Cd₃CTe (Pmmm), pressure: 4 GPa | PBEsol+SOC | density of states within about 0.2 eV of the Fermi level 0.231 states/eV per atom
K3NaTe2O8 (P-3m1) | DFT (PBEsol) | electron effective mass 0.54 m_e
ZrO₂ (P4₂/nmc), -1.5% uniaxial strain parallel to [001] | GW (G0W0 from PBE) | calculated smallest direct gap 5.476 eV [experimental value: ZrO2 (tetragonal, P42/nmc): smallest direct gap 5.87 eV (film, nanostructure, 5 nm layers in Al2O3 nanolaminate, Al2O3 absorption subtracted, optical transmission and reflection)]
Ga₃SbN₄ (Cm) | MACE-MPA-0 (machine-learned potential) (remark: doubtful: the cell is unstable against strain in DFT) | bulk modulus 105 GPa